First-principles data

Calculations on a free-standing (001) film of 8 cation layers cut from polar orthorhombic (Pca21) HfO2 (polar axis c, with 1 × (F⁻ added on the positive face and O replaced by F on the negative face) per 26 Å² cell) with LDA on r2SCAN+rVV10 geometries (remark: not checked against measurements; rough, as the bare film leaves this phase) yield an energy change relative to the clean slab per surface charge pair added, with HF uptake and H$_{2}$O release (negative if favourable) of -1.650 eV. With rev-vdW-DF2, we obtain for CCHCHCC adsorbed on Rh(211) a shortest C-Rh distance (adsorbate C, surface Rh) of 1.98 Å, a length of the longest C-C bond within the adsorbed species of 1.46 Å and a maximum C–H bond distance in the adsorbate of 1.10 Å.